[ωB97M-V//ωB97X-D3(BJ)] dissociative attachment of a free electron to AlOF2 (gas phase, products AlOF⁻ and F) (remark: not checked against measurements): thermochemical reaction threshold ΔE(0 K) = 3.44 eV
[ωB97M-V//r²SCAN+rVV10] methylated amorphous SiO2 (a model of SiOCH), with 2.8 Si-CH3 and 1.4 OH per nm², carrying the product of O-H* + Ru(dmbd)(CO)3 → O-Ru(CO)3(dmbd·H)*, reaction Ru(CO)3(dmbd·H)* + H2 → RuH(CO)3* + dmbd·H2, A = 1.45 nm² per cell (remark: not checked against measurements; a higher saddle may lie on the way; one patch of a glass that a learned potential made; the slab may have a lower form): surface reaction barrier starting from the adsorbed state = 1.07 eV, ΔE‡ relative to the separated reactants = 0.99 eV
[DFT-PBEsol] O at the asymmetric 33.6° grain boundary (-2 -13 5)/(-3 -3 2) (Σ33) in bcc Mo, lowest arrangement found, 5.73 solute atoms per nm² (remark: not checked against measurements; a lower structure may exist): segregation energy from its most stable site in bulk Mo, mean per solute atom (negative if bound) = -2.71 eV
[DFT-HSE06] ordered Hf0.5Zr0.5O2 [#2], H_O, ordered alloy, 2i site coordinated by 1 Hf, 2 Zr and 1 O, mean distance 2.20 Å (remark: the carriers may be the host's own; a charge may not be stable; this method missed its lab check on levels): emission linewidth at 300 K for hole capture by the 0 charge state = 0.61 eV
[CCSD(T)//ωB97X-D3(BJ)] the gas-phase dissociative electron attachment e⁻ + AsOF3 → AsF3⁻ + O (remark: not checked against measurements): thermochemical reaction threshold ΔE(0 K) = 2.45 eV
[RPBE ΔSCF on r²SCAN+rVV10 geometries] bare RuAl(110) surface, Cl atom (bonded to Mo) of intact adsorbed MoCl5, areal coverage of 1.00 per square nanometer (remark: not checked against measurements; at best metastable, as a reacted form is lower; a charge-transfer final state, so the main line may lie higher): Cl 2p3/2 binding energy shift relative to Cl bonded to H in gas-phase HCl (work function of the adsorbate-free surface added) = -5.68 eV
[DLPNO-CCSD(T)/CBS//B3LYP-D4 plus ωB97M-V/SMD solvation] the aqueous reaction SiF(NH2)2(NHSiH3) + H3PO4 → SiH3(NH2) + SiF(NH2)2(OP(O)(OH)2), undissociated molecules at 1 mol/L in pure water, no explicit solvent (remark: checked against only a few measurements): ΔG_rxn at 25 °C = -40.8 kJ/mol
[PBE0-D3(BJ)] gas-phase reaction Al(CH3CH(CH2)CH3)2(hfac) → Al(CH3CH(CH2)CH3)(hfac)(CH3) + CH3CHCH2, hfac: hexafluoroacetylacetonate: imaginary frequency of the transition state (magnitude) = 387 cm-1, C–C distance at the transition state (breaking bond) = 2.252 Å, Al-C separation at the saddle point for the dissociating bond = 2.065 Å, Al-C separation at the saddle point for the nascent bond = 2.167 Å
[ωB97M-V//PBE0-D3(BJ)] gas-phase reaction Pt(MeCp)Me3 + NH3 → Pt(MeCp)Me2(NH2) + CH4 (remark: not checked against measurements): heat of reaction at 298 K (ΔH, negative if exothermic) = 23.1 kJ/mol, reaction Gibbs free energy at 298 K and 1 bar = 30 kJ/mol, reaction Gibbs free energy at 500 K and 1 bar = 33 kJ/mol, reaction Gibbs free energy at 700 K and 1 bar = 37 kJ/mol
[r²SCAN+rVV10] unsupported 16-cation-layer ZrO2 (100) slab cleaved from the tetragonal P42/nmc phase, pristine surface, indexed using lattice parameters 3.6, 3.6 and 5.2 Å (remark: not checked against measurements): surface energy σ (mean of both faces) = 1.65 J m-2, energy above the bulk monoclinic (P21/c) polymorph = 301.9 meV per cation, bulk energy of the parent phase with respect to monoclinic P21/c bulk = 60.9 meV per cation, absolute vacuum-level difference between the two surfaces = 0.00 eV
[PBEsol ΔSCF on r²SCAN+rVV10 geometries] amorphous InGaZnO4 with 6.9 OH groups/nm², surface In atom (bonded to 4 O, and to I of the adsorbate; 0.7 Å below the adsorbate-free surface's top heavy atom) beside reacted SiH2I2 (split into SiH2 (on O), I (on Zn) and I (on In)), areal coverage of 0.86 per square nanometer (remark: its lab check passed, but had no case like this; one small patch, and a learned potential made the glass; the surface is metastable, as it has a lower form; its calibration, in a metal, may not carry over; other products may be lower): In 3d5/2 core-level binding energy (CLBE, from the surface's pre-adsorption vacuum level, aligned to one measured peak) = 449.58 eV
[ωB97M-V//PBE0-D3(BJ)] the gas-phase reaction Y(SiH3)3 → Y(SiH3)2 + SiH3 (remark: not checked against measurements): reaction enthalpy for bond cleavage at 298 K = 239.7 kJ/mol, reaction Gibbs free energy at 298 K and 1 bar = 203 kJ/mol, reaction Gibbs free energy at 500 K and 1 bar = 175 kJ/mol, reaction Gibbs free energy at 700 K and 1 bar = 149 kJ/mol